{"compound": "cubic RuTa₃", "space_group": "#223", "method": "WC", "density of states within about 0.2 eV of the Fermi level [states/eV per atom]": 0.646}
{"compound": "tetragonal Pt₅ZrAs", "space_group": "#123", "method": "PBEsol", "elastic constant C33 [GPa]": 263.3, "elastic constant C44 [GPa]": 47.96, "Poisson's ratio (Hill average)": 0.382, "longitudinal speed of sound in a polycrystal [km/s]": 4.155, "transverse speed of sound in a polycrystal [km/s]": 1.816, "elastic Debye temperature [K]": 240.5}
{"compound": "tetragonal iron disilicide", "space_group": "#123", "system": "+2% uniaxial strain parallel to [001]", "method": "PET-OMat-S (machine-learned potential)", "remark": "without LO-TO splitting", "top optical phonon [cm⁻¹]": 503}
{"compound": "hexagonal-diamond Ge", "space_group": "P63/mmc", "system": "+1.5% uniaxial strain along [1-100]", "method": "r2SCAN", "energy relative to the unstrained cell [meV/atom]": 1.707, "uniaxial stress, positive in tension [GPa]": 1.854}
{"compound": "Cs2PbSe2O8", "space_group": "R-3m", "method": "WC", "remark": "doubtful: it includes the strain energy of another functional's geometry", "energy of formation [eV per atom]": -1.21}
{"compound": "tetragonal Tl₂MgSiTe₄", "space_group": "#121", "system": "+3% uniaxial strain parallel to [100]", "method": "DD-r2SCANH", "theoretical band gap [eV]": 1.47}
{"compound": "TiMo2Ru3", "space_group": "P4/mmm", "system": "on the lattice of TiTa2Ru3", "method": "MS-PBEl", "theoretical band gap [eV]": 0.00}
{"compound": "orthorhombic Zn₃CdSeTe₃", "space_group": "#38", "system": "biaxial ε_∥ = -0.5%, (010) plane", "method": "r2SCAN", "longest distance from Cd to its first shell of neighbours [Å]": 2.804, "strain normal to the (010) plane [%]": 0.393}